DFT results

At the revPBE level, ZrTa2TiSi4 [Pmmm, no. 47] shows a density of states within about 0.2 eV of the Fermi level of 0.482 states/eV per atom.
According to r2SCAN, TaNbIr2 [P4/mmm, no. 123] ((001) in-plane biaxial strain of +1.6%, no out-of-plane cell relaxation) has a density of states within about 0.2 eV of the Fermi level of 0.795 states/eV per atom, an energy relative to the unstrained cell of 15.00 meV/atom and a mean in-plane stress, positive in tension of 9.479 GPa.
At the PBE level, BaSrTi2O6 [Pm, no. 6] (ε_[100] = -1.5%, uniaxial) (remark: doubtful) shows a hole mass (harmonic mean over directions) of 1.290 m_e.
At the PW91 level, TiHfSi4 [F222, no. 22] (keeping the TiTaSi4 lattice) shows a density of states within about 0.2 eV of the Fermi level of 0.333 states/eV per atom.
At the LDA level, InGa3S4 [P3m1, no. 156] (remark: without LO-TO splitting) shows a highest zone-center phonon of 356 cm-1.
According to PBE, Hf2RuNi [Immm, no. 71] has a volume of 16.6 Å³/atom.
At the PBE0 level, Mg2SnSiO6 [R3, no. 146] (+3% biaxial strain parallel to (0001)) shows a calculated band gap of 5.24 eV.
At the PBEsol level, BaAl2TiO6 [R32] shows a formation energy of -2.79 eV/atom.
At the rev-vdW-DF2 level, PbZnSe2 [R-3m] shows a formation energy of -0.44 eV/atom.
At the PET-OMAD-S+D3(BJ) (machine-learned potential) level, SnSi5C6 [P31m, no. 157] shows a bulk modulus of 205 GPa.
At the HSE06 level, In4PAsSb2 [P3m1, no. 156] ((0001) in-plane biaxial strain of -2.25%, no out-of-plane cell relaxation) shows a calculated band gap of 0.00 eV.
At the MACE-MPA-0 (machine-learned potential) level, PbCdSe2 [I4/mcm, no. 140] shows a volume of 26.2 Å³/atom.